Simulation summary

r²SCAN gives Ga$_6$AlSb$_7$ [Imm2] a longest distance from Sb to its first shell of neighbours of 2.675 Å.
GGA-PBE predicts that Ag$_3$Sb [Pmmn] (+2% biaxial strain parallel to (010)) has a longest distance from Sb to its first shell of neighbours of 3.180 Å and a strain normal to the (010) plane of -2.039 %.
PBE+D3(BJ) predicts that SbGaSe2Te [Cm] (-1% biaxial strain in the (100) plane) has a longest distance from Sb to its first shell of neighbours of 3.036 Å and a strain normal to the (100) plane of 1.121 %.
GGA-PBE predicts that Ni2InSb [Pmn21] (+1% uniaxial strain along [100]) has a longest distance from Sb to its first shell of neighbours of 2.635 Å and a mean transverse strain of -0.625 %.
r²SCAN predicts that Ag3In3SnSb [Pm] (+2.4% biaxial strain in the (010) plane) has a longest distance from Sb to its first shell of neighbours of 3.034 Å and a strain normal to the (010) plane of -3.777 %.
r2SCAN+D3(BJ) predicts that orthorhombic Sb$_2$Se$_3$ (-1.5% biaxial strain parallel to (100)) has a longest distance from Sb to its first shell of neighbours of 2.992 Å and a strain normal to the (100) plane of 1.614 %.
GGA-PBE gives NaSb [P2$_1$/c] (+3% axial strain in the [100] direction) a longest distance from Sb to its first shell of neighbours of 3.475 Å and a mean transverse strain of -0.971 %.
GGA-PBEsol predicts that GeSb$_2$Se$_2$Te$_2$ [Imm2] (at 1 gigapascals) has a longest distance from Sb to its first shell of neighbours of 3.184 Å and a change in volume of -2.340 %.